First-principles data

1. bare (100)-oriented silicon surface with asymmetric dimers in a primitive (2×2) pattern, surface Si atom (bonded to H and 3 Si; 0.3 Å below the adsorbate-free surface's top heavy atom) beside reacted CF3COOH (split into C2F3O2 (on Si) and H (on Si)), adsorbed at an areal density of 0.85/nm²: r²SCAN on r²SCAN+rVV10 geometries (remark: other products may be lower) ground-state QTAIM charge of Si 0.81 e, Bader charge on core-ionised Si, counting the hole's positive charge -0.75 e
2. scission of surface-bound CHCHCHCHC into surface-bound CHCHC and C2H2 on Mo(321): rev-vdW-DF2 (remark: not checked against measurements) ΔE_rxn (species adsorbed separately) -0.55 eV
3. monoclinic HfO2 [P21/c], interstitial Mo, net spin 1 μB at charge +1 and 0 μB at charge 0: DD-r²SCAN (remark: the spin is unsure) transition level ε(0/+1) measured from the VBM 5.00 eV, transition level ε(0/+1) measured down from the CBM 1.58 eV
4. a-InZnO (In:Zn = 1:1), Zn atom (bonded to 4 O; 3.63 Å from the defect) at an O vacancy (charge +2; the missing O was bonded to 2 In and 2 Zn; nearest metals Zn at 2.3 Å, In at 2.5 Å, In at 2.7 Å, Zn at 3.1 Å and Zn at 3.2 Å): HSE06 on r²SCAN geometries (remark: such values missed their lab check; a learned potential made the glass) ⁶⁷Zn NQCC (C_Q) -22.3 MHz
5. amorphous-phase Ga2O3, O atom (neighbours Ga at 1.83 Å (which has 4 O), Ga at 1.84 Å (4 O), Ga at 1.86 Å (4 O); 2.45 Å from the defect) at an O vacancy holding one H (charge +1; as H on metal; the missing O was bonded to 3 Ga; nearest metals Ga at 1.8 Å, Ga at 1.8 Å, Ga at 2.6 Å, Ga at 3.1 Å and Ga at 3.4 Å): HSE06 on r²SCAN geometries (remark: such values missed their lab check; a learned potential made the glass) oxygen-17 quadrupolar coupling C_Q 6.41 MHz, ηQ 0.46
6. gaseous Al(C5Me5)Me2, name: dimethyl(pentamethylcyclopentadienyl)aluminium: r²SCAN-D4//ωB97X-D3(BJ) (remark: not checked against measurements; the ion is at best metastable) adiabatic electron affinity including structural rearrangement of the anion -0.02 eV, vertical detachment energy of the rearranged anion 1.07 eV
7. gas-phase DEA reaction CCl2BrI + e⁻ → CClBrI + Cl⁻: r²SCAN-D4//ωB97X-D3(BJ) (remark: not checked against measurements) Eth (thermochemical, 0 K) -0.89 eV
8. amorphous HfO2 between TiN(001) electrodes with 5.2 more O per nm², O atom (bonded to 1 Ti at 1.96 Å and 2 Hf at 2.09 to 2.24 Å; 2.3 Å from the defect's centre; 2.1 Å into the amorphous HfO2 from the electrode's outer plane) at an O vacancy (2.1 Å into the amorphous HfO2 from the electrode's outer plane) in a stack: LAK ΔSCF on r²SCAN geometries (remark: atoms' shifts narrowly missed their lab check; one small model of the interface; the stack has a lower, rebuilt form) O 1s core-level shift relative to the same atom in the defect-free structure 0.43 eV